Q: What does r²SCAN give for Ag3AuCa2 (#8)?
A: The absorption of a small sphere in water (400 to 700 nm) is 32 μm²/μm³ and the absorption of a small sphere in water (700 to 1350 nm) is 6.9 μm²/μm³.

Task: estimate the r²SCAN result for AlFe3Ti2 (#194).
Answer: absorption of a small sphere in water (400 to 700 nm) 13 μm²/μm³ and absorption of a small sphere in water (700 to 1350 nm) 4.0 μm²/μm³

Task: estimate the r²SCAN result for Rh6Sb3SiSr (#187).
Answer: absorption of a small sphere in water (400 to 700 nm) 14 μm²/μm³ and absorption of a small sphere in water (700 to 1350 nm) 4.8 μm²/μm³

Task: estimate the r²SCAN result for In2IrRh (#47).
Answer: absorption of a small sphere in water (400 to 700 nm) 19 μm²/μm³ and absorption of a small sphere in water (700 to 1350 nm) 6.5 μm²/μm³